DFT results

compound	case	theory	remark	result
a-InGaZnO₄ model prepared by cooling at 3 K/ps	O atom (neighbours Ga at 1.85 Å (which has 3 O), In at 2.19 Å (5 O), In at 2.20 Å (6 O); 3.21 Å from the defect) at an O vacancy (charge +1; the missing O was bonded to 1 Ga and 3 Zn; nearest metals Ga at 1.9 Å, Zn at 2.1 Å, Zn at 2.8 Å, Zn at 3.1 Å and Ga at 3.3 Å)	DFT (r2SCAN)	a learned potential made the glass; it may ionize in a larger cell; this form is never the stable one in HSE06	net s spin on the atom (in its PAW sphere) 0.004 electrons; net p spin on the atom (in its PAW sphere) 0.052 electrons
a-InGaZnO (In:Ga:Zn = 10:1:1)	In atom (neighbours O at 2.12, 2.12, 2.14, 2.18 and 2.53 Å; H at 2.23 Å; nearest metal In at 3.37 Å; 2.23 Å from the defect) at interstitial H (charge 0; as H on metal; nearest metals Zn at 1.7 Å, In at 2.2 Å, In at 2.8 Å, In at 3.0 Å and Ga at 3.2 Å)	HSE06 on r2SCAN geometries	a learned potential made the glass; the structure isn't a minimum in HSE06; this form is never the stable one in HSE06	net s spin on the atom (in its PAW sphere) -0.006 electrons; net p spin on the atom (in its PAW sphere) -0.001 electrons; net d spin on the atom (in its PAW sphere) 0.006 electrons
a-InGaZnO (In:Ga:Zn = 1:1:4)	In atom (neighbours O at 2.07, 2.13, 2.17, 2.26, 2.34 and 2.35 Å; nearest metal Ga at 2.96 Å; 4.66 Å from the defect) at an O vacancy (charge +1; the missing O was bonded to 4 Zn; nearest metals Zn at 1.8 Å, Zn at 1.9 Å, Zn at 2.0 Å, Zn at 3.0 Å and Zn at 3.3 Å)	DFT (r2SCAN)	a learned potential made the glass; it may ionize in a larger cell; this form is never the stable one in HSE06	net s spin on the atom (in its PAW sphere) 0.005 electrons; net p spin on the atom (in its PAW sphere) 0.001 electrons; net d spin on the atom (in its PAW sphere) 0.000 electrons
amorphous oxide of In and Zn in the atomic ratio 2:1	In atom (neighbours O at 2.08, 2.08, 2.16 and 2.29 Å; H at 1.81 Å; nearest metal In at 2.99 Å; 1.81 Å from the defect) at an O vacancy holding one H (charge 0; as H on metal; the missing O was bonded to 3 In; nearest metals In at 1.7 Å, Zn at 2.4 Å, In at 2.5 Å, Zn at 2.5 Å and Zn at 3.2 Å)	DFT (r2SCAN)	a learned potential made the glass; the structure isn't a minimum in HSE06; it may ionize in a larger cell; this form is never the stable one in HSE06	net s spin on the atom (in its PAW sphere) -0.005 electrons; net p spin on the atom (in its PAW sphere) 0.002 electrons; net d spin on the atom (in its PAW sphere) 0.011 electrons
Ga₂O₃ with an amorphous structure	Ga atom (neighbours O at 1.92, 1.96, 1.97, 2.09, 2.14 and 2.17 Å; nearest metal Ga at 3.08 Å; 4.97 Å from the defect) at interstitial H (charge 0; as a hydroxyl; nearest metals Ga at 2.4 Å, Ga at 2.6 Å, Ga at 2.6 Å, Ga at 3.2 Å and Ga at 3.2 Å)	DFT (r2SCAN)	a learned potential made the glass; this form is never the stable one in HSE06	net s spin on the atom (in its PAW sphere) 0.012 electrons; net p spin on the atom (in its PAW sphere) 0.006 electrons; net d spin on the atom (in its PAW sphere) 0.001 electrons
a-InGaZnO (In:Ga:Zn = 3:1:2)	O atom (neighbours Zn at 1.84 Å (which has 3 O), Ga at 1.86 Å (3 O), Zn at 2.13 Å (4 O); 2.45 Å from the defect) at an O vacancy (charge +1; the missing O was bonded to 1 In, 1 Ga and 2 Zn; nearest metals Ga at 1.9 Å, Zn at 2.0 Å, Zn at 2.4 Å, In at 2.6 Å and In at 3.4 Å)	DFT (r2SCAN)	a learned potential made the glass; this form is never the stable one in HSE06	net s spin on the atom (in its PAW sphere) 0.005 electrons; net p spin on the atom (in its PAW sphere) 0.061 electrons
a-InGaZnO (In:Ga:Zn = 1:3:6)	O atom (neighbours Zn at 2.03 Å (which has 4 O), Zn at 2.03 Å (4 O), In at 2.15 Å (5 O), In at 2.15 Å (4 O); 3.0 Å from the defect) at an O vacancy (charge +1; the missing O was bonded to 3 In and 1 Zn; nearest metals In at 2.3 Å, Zn at 2.5 Å, In at 2.5 Å, In at 2.6 Å and In at 3.0 Å)	LAK on r2SCAN geometries	a learned potential made the glass; it may ionize in a larger cell; this form is never the stable one in HSE06	net s spin on the atom (in its PAW sphere) 0.015 electrons; net p spin on the atom (in its PAW sphere) 0.064 electrons
amorphous In-Ga-Zn oxide (In:Ga:Zn = 1:2:1)	O atom (neighbours Ga at 1.83 Å (which has 4 O), Ga at 1.91 Å (3 O), Ga at 1.92 Å (4 O); 2.87 Å from the defect) at an O vacancy (charge +1; the missing O was bonded to 2 Ga and 1 Zn; nearest metals Ga at 1.6 Å, Zn at 2.6 Å, Ga at 2.7 Å, Ga at 2.9 Å and Ga at 3.1 Å)	LAK on r2SCAN geometries	a learned potential made the glass; this form is never the stable one in HSE06	net s spin on the atom (in its PAW sphere) 0.009 electrons; net p spin on the atom (in its PAW sphere) 0.049 electrons
amorphous In-Ga-Zn oxide (In:Ga:Zn = 2:1:1)	O atom (neighbours Ga at 1.97 Å (which has 5 O), Zn at 1.97 Å (4 O), In at 2.07 Å (4 O), In at 2.56 Å (4 O); 2.75 Å from the defect) at an O vacancy (charge +1; the missing O was bonded to 3 In and 1 Zn; nearest metals Zn at 1.9 Å, In at 2.0 Å, In at 2.4 Å, In at 2.7 Å and Zn at 3.5 Å)	DFT (r2SCAN)	a learned potential made the glass; this form is never the stable one in HSE06	net s spin on the atom (in its PAW sphere) 0.005 electrons; net p spin on the atom (in its PAW sphere) 0.067 electrons
a-InGaZnO (In:Ga:Zn = 3:1:1)	In atom (neighbours O at 2.14, 2.14, 2.15, 2.18 and 2.22 Å; nearest metal Zn at 3.02 Å; 4.5 Å from the defect) at an O vacancy (charge +1; the missing O was bonded to 3 In and 1 Zn; nearest metals In at 2.1 Å, In at 2.3 Å, Zn at 2.6 Å, In at 2.7 Å and Zn at 2.9 Å)	DFT (r2SCAN)	a learned potential made the glass; it may ionize in a larger cell; this form is never the stable one in HSE06	net s spin on the atom (in its PAW sphere) 0.005 electrons; net p spin on the atom (in its PAW sphere) 0.000 electrons; net d spin on the atom (in its PAW sphere) 0.000 electrons
a-InGaZnO (In:Ga:Zn = 2:3:1)	Zn atom (neighbours O at 1.99, 2.01, 2.03 and 2.18 Å; nearest metal Ga at 3.15 Å; 2.03 Å from the defect) at an O vacancy (charge +1; the missing O was bonded to 2 Ga and 1 Zn; nearest metals Ga at 1.8 Å, Zn at 2.0 Å, In at 2.5 Å, Ga at 3.0 Å and Zn at 3.2 Å)	LAK on r2SCAN geometries	a learned potential made the glass; it may ionize in a larger cell; this form is never the stable one in HSE06	net s spin on the atom (in its PAW sphere) 0.014 electrons; net p spin on the atom (in its PAW sphere) 0.013 electrons; net d spin on the atom (in its PAW sphere) 0.009 electrons
amorphous oxide of In and Ga in the atomic ratio 1:1	H atom (neighbours Ga at 1.98 Å (which has 3 O); nearest O at 2.51 and 2.60 Å; H at 0.843 Å) at an O vacancy holding two H (charge +1; as H2; the missing O was bonded to 3 Ga; nearest metals Ga at 1.8 Å, Ga at 2.2 Å, Ga at 2.3 Å, Ga at 3.3 Å and In at 3.4 Å)	DFT (r2SCAN)	a learned potential made the glass; it may ionize in a larger cell; this form is never the stable one in HSE06	net s spin on the atom (in its PAW sphere) 0.013 electrons
a-InGaZnO (In:Ga:Zn = 5:1:6)	O atom (neighbours Zn at 1.95 Å (which has 4 O), Zn at 2.07 Å (3 O), In at 2.24 Å (5 O), In at 2.30 Å (6 O); 2.66 Å from the defect) at an O vacancy holding one H (charge 0; as H on metal; the missing O was bonded to 1 In and 3 Zn; nearest metals Zn at 1.9 Å, Zn at 2.0 Å, In at 2.2 Å, Zn at 2.2 Å and Zn at 3.1 Å)	LAK on r2SCAN geometries	a learned potential made the glass; it may ionize in a larger cell; this form is never the stable one in HSE06	net s spin on the atom (in its PAW sphere) 0.005 electrons; net p spin on the atom (in its PAW sphere) 0.026 electrons
amorphous oxide of In and Zn in the atomic ratio 1:3	In atom (neighbours O at 2.19, 2.19, 2.20, 2.21, 2.29 and 2.30 Å; nearest metal Zn at 2.85 Å; 3.41 Å from the defect) at interstitial H (charge 0; as H on metal; nearest metals Zn at 1.9 Å, Zn at 2.2 Å, Zn at 2.7 Å, Zn at 2.7 Å and Zn at 2.9 Å)	HSE06 on r2SCAN geometries	a learned potential made the glass; this form is never the stable one in HSE06	net s spin on the atom (in its PAW sphere) -0.002 electrons; net p spin on the atom (in its PAW sphere) -0.001 electrons; net d spin on the atom (in its PAW sphere) 0.000 electrons
amorphous Ga-Zn oxide (Ga:Zn = 1:1)	Ga atom (neighbours O at 1.82, 1.91 and 1.99 Å; nearest metal Zn at 2.81 Å; 2.94 Å from the defect) with the most spin in its sphere at an O vacancy holding one H (charge 0; as H on metal; the missing O was bonded to 2 Ga and 1 Zn; nearest metals Ga at 1.8 Å, Zn at 2.0 Å, Ga at 2.9 Å, Zn at 3.0 Å and Zn at 3.1 Å)	LAK on r2SCAN geometries	a learned potential made the glass; this form is never the stable one in HSE06	net s spin on the atom (in its PAW sphere) 0.121 electrons; net p spin on the atom (in its PAW sphere) 0.107 electrons; net d spin on the atom (in its PAW sphere) 0.006 electrons
a-InGaZnO (In:Ga:Zn = 1:4:1)	O atom (neighbours Ga at 1.87 Å (which has 4 O), Ga at 1.89 Å (3 O), Ga at 2.00 Å (4 O); 2.84 Å from the defect) at an O vacancy (charge +1; the missing O was bonded to 3 Ga; nearest metals Ga at 1.7 Å, Ga at 1.9 Å, Ga at 2.6 Å, Zn at 3.4 Å and Ga at 3.4 Å)	HSE06 on r2SCAN geometries	a learned potential made the glass; this form is never the stable one in HSE06	net s spin on the atom (in its PAW sphere) 0.008 electrons; net p spin on the atom (in its PAW sphere) 0.085 electrons
amorphous Ga-Zn oxide (Ga:Zn = 5:1)	Ga atom (neighbours O at 1.86, 1.88, 1.96 and 2.00 Å; H at 1.78 Å; nearest metal Ga at 3.00 Å; 1.78 Å from the defect) at an O vacancy holding one H (charge 0; as H on metal; the missing O was bonded to 3 Ga; nearest metals Ga at 1.6 Å, Ga at 1.8 Å, Ga at 2.0 Å, Ga at 3.5 Å and Ga at 3.5 Å)	DFT (r2SCAN)	a learned potential made the glass; the structure isn't a minimum in HSE06; this form is never the stable one in HSE06	net s spin on the atom (in its PAW sphere) 0.017 electrons; net p spin on the atom (in its PAW sphere) 0.025 electrons; net d spin on the atom (in its PAW sphere) 0.008 electrons
amorphous oxide of In and Zn in the atomic ratio 5:1	In atom (neighbours O at 2.05, 2.12, 2.22 and 2.34 Å; nearest metal In at 3.24 Å; 3.77 Å from the defect) with the most spin in its sphere at an O vacancy holding one H (charge 0; as H on metal; the missing O was bonded to 3 In and 1 Zn; nearest metals Zn at 2.1 Å, In at 2.1 Å, In at 2.2 Å, In at 2.4 Å and In at 3.4 Å)	DFT (r2SCAN)	a learned potential made the glass; it may ionize in a larger cell; this form is never the stable one in HSE06	net s spin on the atom (in its PAW sphere) 0.133 electrons; net p spin on the atom (in its PAW sphere) 0.087 electrons; net d spin on the atom (in its PAW sphere) 0.000 electrons
amorphous oxide of In and Zn in the atomic ratio 1:2	In atom (neighbours O at 2.03, 2.08 and 2.13 Å; nearest metal Zn at 2.66 Å; 3.22 Å from the defect) with the most spin in its sphere at an O vacancy holding one H (charge 0; as H on metal; the missing O was bonded to 3 Zn; nearest metals Zn at 1.6 Å, Zn at 1.7 Å, Zn at 2.8 Å, Zn at 3.1 Å and In at 3.2 Å)	LAK on r2SCAN geometries	a learned potential made the glass; this form is never the stable one in HSE06	net s spin on the atom (in its PAW sphere) 0.062 electrons; net p spin on the atom (in its PAW sphere) 0.092 electrons; net d spin on the atom (in its PAW sphere) 0.011 electrons
a-InGaZnO (In:Ga:Zn = 1:1:2)	O atom (neighbours Zn at 1.94 Å (which has 3 O), Ga at 1.97 Å (4 O), Zn at 2.00 Å (4 O), Zn at 2.06 Å (4 O); 2.47 Å from the defect) at an O vacancy (charge +1; the missing O was bonded to 2 In and 2 Zn; nearest metals Zn at 1.8 Å, In at 2.2 Å, In at 2.5 Å, Zn at 2.6 Å and Ga at 3.3 Å)	HSE06 on r2SCAN geometries	a learned potential made the glass; this form is never the stable one in HSE06	net s spin on the atom (in its PAW sphere) 0.006 electrons; net p spin on the atom (in its PAW sphere) 0.029 electrons
amorphous oxide of In and Ga in the atomic ratio 3:1	In atom (neighbours O at 2.17, 2.24, 2.24, 2.24 and 2.31 Å; nearest metal Ga at 2.96 Å; 1.95 Å from the defect) with the most spin in its sphere at an O vacancy holding one H (charge 0; as H on metal; the missing O was bonded to 4 In; nearest metals In at 1.9 Å, In at 2.0 Å, In at 2.4 Å, In at 3.8 Å and In at 3.8 Å)	HSE06 on r2SCAN geometries	a learned potential made the glass; it may ionize in a larger cell; this form is never the stable one in HSE06	net s spin on the atom (in its PAW sphere) 0.156 electrons; net p spin on the atom (in its PAW sphere) 0.060 electrons; net d spin on the atom (in its PAW sphere) 0.007 electrons
amorphous oxide of In and Ga in the atomic ratio 2:1	In atom (neighbours O at 2.05, 2.06 and 2.11 Å; nearest metal In at 3.09 Å; 2.18 Å from the defect) at an O vacancy (charge +1; the missing O was bonded to 4 In; nearest metals In at 2.1 Å, In at 2.2 Å, In at 2.3 Å, In at 2.7 Å and Ga at 3.6 Å)	LAK on r2SCAN geometries	a learned potential made the glass; this form is never the stable one in HSE06	net s spin on the atom (in its PAW sphere) 0.036 electrons; net p spin on the atom (in its PAW sphere) 0.049 electrons; net d spin on the atom (in its PAW sphere) 0.014 electrons
amorphous oxide of In and Ga in the atomic ratio 1:2	In atom (neighbours O at 2.04, 2.05, 2.05 and 2.15 Å; nearest metal Ga at 3.10 Å; 4.89 Å from the defect) at an O vacancy (charge +1; the missing O was bonded to 1 In and 2 Ga; nearest metals In at 1.9 Å, Ga at 1.9 Å, Ga at 2.3 Å, Ga at 3.1 Å and Ga at 3.7 Å)	LAK on r2SCAN geometries	a learned potential made the glass; this form is never the stable one in HSE06	net s spin on the atom (in its PAW sphere) 0.003 electrons; net p spin on the atom (in its PAW sphere) 0.001 electrons; net d spin on the atom (in its PAW sphere) 0.000 electrons
amorphous In-Ga oxide (In:Ga = 1:5)	In atom (neighbours O at 2.04, 2.08, 2.10, 2.18 and 2.19 Å; nearest metal Ga at 2.99 Å; 4.67 Å from the defect) at an O vacancy holding one H (charge 0; as H on metal; the missing O was bonded to 1 In and 2 Ga; nearest metals Ga at 1.8 Å, Ga at 2.0 Å, In at 2.1 Å, Ga at 3.6 Å and Ga at 3.6 Å)	LAK on r2SCAN geometries	a learned potential made the glass; it may ionize in a larger cell; this form is never the stable one in HSE06	net s spin on the atom (in its PAW sphere) 0.006 electrons; net p spin on the atom (in its PAW sphere) -0.001 electrons; net d spin on the atom (in its PAW sphere) 0.000 electrons